Calculated properties

chalcopyrite AlCuS₂, molybdenum incorporated on the aluminum sublattice, 1/8 substitution / r²SCAN / substitution energy E_sub: 3.29 eV
Al₂Ta₃C (space group P4₁32), rhodium incorporated on the aluminum sublattice, 1/8 substitution / PET-MAD-S 1.6 (machine-learned potential) / substitution energy E_sub: -0.59 eV
Ti₅NbSi₆ (space group Immm), aluminum incorporated on the silicon sublattice (site 1 of 3), 1/12 substitution / GGA-PBEsol / substitution energy E_sub: 0.31 eV
CdAg₂SiS₄ (space group Pmn2₁), antimony incorporated on the silicon sublattice, 1/4 substitution / AM05 (remark: doubtful: it includes the strain energy of another functional's geometry) / substitution energy E_sub: 2.50 eV
WZnN₂ (space group P6₃mc), tantalum incorporated on the tungsten sublattice, 1/8 substitution / GGA-PBEsol / substitution energy E_sub: -0.94 eV
SnCd₃Se₄ (space group I4̄2m), lead incorporated on the tin sublattice, 1/4 substitution / HSE / substitution energy E_sub: -0.56 eV
β-CuCNS (space group P6₃mc), cadmium incorporated on the copper sublattice, 1/8 substitution / HSE (remark: doubtful: it includes the strain energy of another functional's geometry) / substitution energy E_sub: 2.09 eV
PdSe2 (space group P21/c), Pt substituting for Pd, 1 in 12 / r2SCAN+rVV10 (remark: doubtful: it includes the strain energy of another functional's geometry) / substitution energy E_sub: -0.02 eV
Pd₄La₃Ge₄ (space group C2/m), silicon incorporated on the germanium sublattice (5-fold site), 1/12 substitution / r2SCAN+SOC (remark: doubtful: it includes the strain energy of another functional's geometry) / substitution energy E_sub: -0.21 eV
InPdRhY (space group F4̄3m), gold incorporated on the rhodium sublattice, 1/8 substitution / HSE / substitution energy E_sub: 0.35 eV
diamond-cubic Ge, sulfur at a substitutional site, 1/54 substitution / LDA (remark: doubtful: it includes the strain energy of another functional's geometry) / substitution energy E_sub: 0.83 eV
BeAs2 (space group C2/c), P substituting for As (site 2 of 5), 1 in 16 / GGA-PBEsol / substitution energy E_sub: -0.16 eV
Ga₅Ba₅Si (space group P6̄m2), germanium incorporated on the silicon sublattice, 1/4 substitution / GGA-PBEsol / substitution energy E_sub: -0.54 eV
Sn₂ZnMgAs₄ (space group I4̄), lead incorporated on the tin sublattice (site 1 of 2), 1/10 substitution / OFR2 (remark: doubtful: it includes the strain energy of another functional's geometry) / substitution energy E_sub: 0.59 eV
Ga₂Ag₂SSe₃ (space group C2), germanium incorporated on the gallium sublattice, 1/8 substitution / r2SCAN+rVV10 (remark: doubtful: it includes the strain energy of another functional's geometry) / substitution energy E_sub: 1.98 eV
IrHf₄As (space group P4/mcc), gallium incorporated on the arsenic sublattice, 1/4 substitution / HSE / substitution energy E_sub: 1.07 eV
Ni₂W₃N (space group P4₁32), phosphorus incorporated on the nitrogen sublattice, 1/4 substitution / r2SCAN+rVV10 / substitution energy E_sub: 3.69 eV
NiAs-type SnPt, silicon incorporated on the tin sublattice, 1/24 substitution / vdW-DF2 / substitution energy E_sub: 0.37 eV
SnZrS₄ (space group P1), tantalum incorporated on the tin sublattice (site 1 of 2), 1/4 substitution / r2SCAN+D3(BJ) / substitution energy E_sub: -2.29 eV
Ni₃Pt₂Fe₃ (space group P4mm), ruthenium incorporated on the iron sublattice (next to 6 Fe, 2 Ni and 4 Pt), 1/12 substitution / MACE-MPA-0 (machine-learned potential) / substitution energy E_sub: 0.57 eV
Ti₂K₂O₅ (space group C2/m), sulfur incorporated on the oxygen sublattice (next to 1 Ti), 1/20 substitution / r2SCAN+D3(BJ) (remark: doubtful: it includes the strain energy of another functional's geometry) / substitution energy E_sub: 2.43 eV
double perovskite WFeLaNaO₆, calcium incorporated on the lanthanum sublattice, 1/4 substitution / GGA-PBEsol / substitution energy E_sub: 1.20 eV
Ga₄NAs₃ (space group Amm2), silicon incorporated on the gallium sublattice (next to 2 N), 1/16 substitution / HSE / substitution energy E_sub: -0.34 eV
In₄ScN₅ (space group Cm), aluminum incorporated on the indium sublattice (site 4 of 4), 1/12 substitution / r²SCAN / substitution energy E_sub: -2.72 eV